Task: estimate the r2SCAN meta-GGA result for hexagonal Rh₆SrGeSb₃ (P6̄m2, no. 187).
Answer: interband ε2 (0.5 eV) 31, interband ε2 (0.75 eV) 29, interband ε2 (1 eV) 19, interband ε2 (1.25 eV) 26, interband ε2 (1.5 eV) 26 and interband ε2 (2 eV) 19

Task: estimate the r2SCAN meta-GGA result for tetragonal Ru₂CaSrGe₂ (P4mm, no. 99).
Answer: interband ε2 (0.5 eV) 1.5, interband ε2 (0.75 eV) 12, interband ε2 (1 eV) 41, interband ε2 (1.25 eV) 26, interband ε2 (1.5 eV) 22 and interband ε2 (2 eV) 14

Q: What does r2SCAN meta-GGA give for monoclinic Mn₂Y₂B₂C (C2/m, no. 12)?
A: The interband ε2 (3 eV) is 13 and the interband ε2 (5 eV) is 7.5.

Q: What does r2SCAN meta-GGA give for monoclinic AlHf₂Ge (P2₁/m, no. 11)?
A: The interband ε2 (3 eV) is 15 and the interband ε2 (5 eV) is 11.

Q: What does r2SCAN meta-GGA give for Mg2AgGa7 (P-4m2)?
A: The interband ε2 (0.5 eV) is 50, the interband ε2 (0.75 eV) is 52, the interband ε2 (1 eV) is 50, the interband ε2 (1.25 eV) is 35, the interband ε2 (1.5 eV) is 36 and the interband ε2 (2 eV) is 36.

Q: What does r2SCAN meta-GGA give for orthorhombic MoWB (Fmmm, no. 69)?
A: The interband ε2 (0.5 eV) is 63, the interband ε2 (0.75 eV) is 33, the interband ε2 (1 eV) is 22, the interband ε2 (1.25 eV) is 24, the interband ε2 (1.5 eV) is 25 and the interband ε2 (2 eV) is 23.

Task: estimate the r2SCAN meta-GGA result for monoclinic Ag₃SrAs₂ (C2/m, no. 12).
Answer: interband ε2 (0.5 eV) 14, interband ε2 (0.75 eV) 8.6, interband ε2 (1 eV) 8.1, interband ε2 (1.25 eV) 8.5, interband ε2 (1.5 eV) 10 and interband ε2 (2 eV) 12

Task: estimate the r2SCAN meta-GGA result for rhombohedral AlGa₃PdNi₃ (R3, no. 146).
Answer: interband ε2 (3 eV) 15 and interband ε2 (5 eV) 10

Q: What does r2SCAN meta-GGA give for orthorhombic Ga₅Ru₂Sr (Immm, no. 71)?
A: The interband ε2 (3 eV) is 8.5 and the interband ε2 (5 eV) is 7.8.

Task: estimate the r2SCAN meta-GGA result for ScTiCo (P-62m).
Answer: interband ε2 (3 eV) 22 and interband ε2 (5 eV) 7.3

Task: estimate the r2SCAN meta-GGA result for tetragonal ZnPdRhTi (I4̄m2, no. 119).
Answer: interband ε2 (0.5 eV) 22, interband ε2 (0.75 eV) 31, interband ε2 (1 eV) 31, interband ε2 (1.25 eV) 25, interband ε2 (1.5 eV) 27 and interband ε2 (2 eV) 24

Task: estimate the r2SCAN meta-GGA result for tetragonal Al₂VNb (I4/mmm, no. 139).
Answer: interband ε2 (0.5 eV) 79, interband ε2 (0.75 eV) 61, interband ε2 (1 eV) 46, interband ε2 (1.25 eV) 36, interband ε2 (1.5 eV) 29 and interband ε2 (2 eV) 16

Q: What does r2SCAN meta-GGA give for Rh2InSi (Cmcm)?
A: The interband ε2 (3 eV) is 8.9 and the interband ε2 (5 eV) is 8.6.

Q: What does r2SCAN meta-GGA give for trigonal In₂Ag₄Mg₃ (P3̄m1, no. 164)?
A: The interband ε2 (0.5 eV) is 38, the interband ε2 (0.75 eV) is 21, the interband ε2 (1 eV) is 23, the interband ε2 (1.25 eV) is 20, the interband ε2 (1.5 eV) is 29 and the interband ε2 (2 eV) is 32.

Task: estimate the r2SCAN meta-GGA result for hexagonal AgMg₁₅ (P6̄m2, no. 187).
Answer: interband ε2 (0.5 eV) 27, interband ε2 (0.75 eV) 55, interband ε2 (1 eV) 149, interband ε2 (1.25 eV) 65, interband ε2 (1.5 eV) 29 and interband ε2 (2 eV) 9.1

Q: What does r2SCAN meta-GGA give for hexagonal Ag₃Sc₅ (P6₃/mcm, no. 193)?
A: The interband ε2 (3 eV) is 8.6 and the interband ε2 (5 eV) is 4.5.

Task: estimate the r2SCAN meta-GGA result for Gd2RuPt (P4/mmm).
Answer: interband ε2 (0.5 eV) 80, interband ε2 (0.75 eV) 55, interband ε2 (1 eV) 40, interband ε2 (1.25 eV) 32, interband ε2 (1.5 eV) 25 and interband ε2 (2 eV) 20

Task: estimate the r²SCAN+rVV10 result for rhombohedral YLaSbTe (R3m, no. 160).
Answer: interband ε2 (3 eV) 8.0 and interband ε2 (5 eV) 8.8

Task: estimate the r2SCAN meta-GGA result for orthorhombic Sn₂AlGaCa₃ (Imm2, no. 44).
Answer: interband ε2 (3 eV) 14 and interband ε2 (5 eV) 5.8

Q: What does r²SCAN+rVV10 give for orthorhombic Sn₃Se₂S (Immm, no. 71)?
A: The interband ε2 (3 eV) is 19 and the interband ε2 (5 eV) is 4.8.

Task: estimate the r2SCAN meta-GGA result for hexagonal Ga₂CuIr₃Mg₃ (P6̄2m, no. 189).
Answer: interband ε2 (3 eV) 12 and interband ε2 (5 eV) 10

Q: What does r2SCAN meta-GGA give for tetragonal Rh₂Ni₃ (I4/mmm, no. 139)?
A: The interband ε2 (3 eV) is 13 and the interband ε2 (5 eV) is 4.7.

Task: estimate the r2SCAN meta-GGA result for orthorhombic Rh₃Ru₅ (Pmm2, no. 25).
Answer: interband ε2 (0.5 eV) 164, interband ε2 (0.75 eV) 98, interband ε2 (1 eV) 69, interband ε2 (1.25 eV) 56, interband ε2 (1.5 eV) 50 and interband ε2 (2 eV) 49

Task: estimate the r2SCAN meta-GGA result for monoclinic Ga₃CuY₃ (C2/m, no. 12).
Answer: interband ε2 (0.5 eV) 48, interband ε2 (0.75 eV) 43, interband ε2 (1 eV) 38, interband ε2 (1.25 eV) 29, interband ε2 (1.5 eV) 21 and interband ε2 (2 eV) 14